[RPBE] Si dangling bond with two Si and one O back bonds near the Si(001)/HfO2 interface, 0.6 Å into the Si from interface 2, the lower (001) face of Si against HfO2, total charge 0, reaction: among the atoms of Si-F + H2O, a step that breaks Si-F, Hf-O, O-Hf, Hf-O and O-H and forms Si-O, O-Hf, O-H, Hf-F and Hf-O (remark: one path at one site in one model; an end point may not be fully relaxed; the products have a lower arrangement; not checked against measurements): E_FS relative to isolated neutral passivated site + H2O(g) = 1.29 eV
[r2SCAN meta-GGA] interstitial hydrogen in amorphous SnO2, averaged over sites, E_F = CBM, ½H2 reference (remark: a learned potential made the glass; not checked against measurements; some of its traps are shallow in r2SCAN, and may ionise in a larger cell): defect formation energy, q = -1 = 0.37 eV
[r2SCAN meta-GGA] oxygen interstitial defect in a-In-Ga-O, In/Ga = 3/1, E_F at the CBM, referenced to ½O2 (remark: a learned potential made the glass; not checked against measurements, and a related check on crystals missed): formation energy spread (1σ) over sites at charge 0 = 0.18 eV
[TASK] a Ga dangling bond (backed by two Sb and one O) near the interface of Al2O3 on Ga-terminated GaSb(001), 0.0 Å into the GaSb from interface 1, the upper cation-terminated (001) face of GaSb against Al2O3 (remark: one site in one model; the same calculation in HSE06 failed its lab check on Si and SiC): effective correlation energy U_eff at charge state 0 = 0.02 eV
[DD-PBE0 on HSE06 geometries] zincblende SiGe (space group F-43m), substitutional silver on the silicon site, an ordered alloy, charge +1, spin 1, about Cs symmetry, nucleus: Si with 4 Ge at 2.40 Å, 10.05 Å from the atom with the most spin, mean of 2 alike: spin-up minus spin-down electron count in the atom's Voronoi cell = 0.017 electrons
[r2SCAN meta-GGA] ZrN (space group Fm-3m), Re on Zr's site, rich limits set by the pure elements or spontaneous vacancies, ignoring other compounds (remark: not checked against measurements): Re impurity formation energy in the Zr-rich limit, referenced to bulk Re = 4.58 eV, Re impurity formation energy in the N-rich limit, referenced to bulk Re = 2.37 eV
[HSE06 on r²SCAN geometries] amorphous In-Ga-Zn oxide (In:Ga:Zn = 3:2:1), O atom (bonded to 1 In, 1 Ga and 1 Zn; 2.97 Å from the defect) at an O vacancy (charge 0; the missing O was bonded to 2 In, 1 Ga and 1 Zn; nearest metals Zn at 1.5 Å, Ga at 1.7 Å, In at 2.2 Å, In at 2.7 Å and In at 3.2 Å) (remark: such values missed their lab check; a learned potential made the glass): nuclear quadrupole coupling constant C_Q of ¹⁷O = 3.76 MHz
[r2SCAN meta-GGA] amorphous In2O3, O atom (bonded to 4 In at 2.10 to 2.49 Å) (the higher in coupling of 2 such), defect-free, quenched sample 6 (remark: such values missed their lab check; a learned potential made the glass): nuclear quadrupole coupling constant C_Q of ¹⁷O = 3.41 MHz, asymmetry η_Q of the quadrupole coupling tensor = 0.24
[TASK] near-interface O vacancy complexed with 2 H atoms for SiO2 on the polar faces of GaN, 1.4 Å from the N-face GaN (000-1) interface (interface 2) into the amorphous SiO2 (remark: one site in one model; a metastable level in HSE06; the passivant doesn't stay bonded at the defect; the defect moves or rebonds away from this site; a nearby site is lower; a lower state of another sort isn't counted; includes a wider rearrangement of the stack; the same calculation in HSE06 missed its lab check): defect transition level (+4/+3) above E_V of GaN = 0.82 eV
[ωB97M-V//ωB97X-D3(BJ)] gas-phase dissociative ionization e⁻ + Ti(GeH3)(NMe2)3 → Ti(NMe2)3⁺ + GeH3 + 2 e⁻ (remark: not checked against measurements): thermodynamic threshold energy at 0 K = 8.12 eV
[HSE06 on r²SCAN geometries] gallium zinc oxide (amorphous, 2 Ga per 1 Zn), O atom (bonded to 2 Ga and 1 Zn; 2.66 Å from the defect) at an O vacancy holding two H (charge 0; as two H on metals; the missing O was bonded to 2 Ga and 1 Zn; nearest metals Ga at 1.7 Å, Ga at 1.9 Å, Zn at 2.0 Å, Zn at 3.0 Å and Ga at 3.1 Å) (remark: such values missed their lab check; a learned potential made the glass): nuclear quadrupole coupling constant C_Q of ¹⁷O = 5.44 MHz
[r²SCAN ΔSCF on r²SCAN+rVV10 geometries] bare, unpassivated (-111) surface of the monoclinic polymorph of ZrO2, surface Zr atom (bonded to 6 O, and to S of the adsorbate; 1.3 Å below the adsorbate-free surface's top heavy atom) beside reacted MeSH (split into CH3S (on Zr) and H (on O)), surface coverage 0.75 nm⁻² (remark: its lab check passed, but had no case like this; other products may be lower; less sure for a transition metal in a compound): Zr 3d5/2 chemical shift referenced to the substrate's own Zr 3d5/2 line = -0.19 eV, Zr 3d5/2 BE shift from the substrate line (initial-state part only) = -0.12 eV, final-state contribution to the Zr 3d5/2 core-level shift relative to the substrate peak = -0.07 eV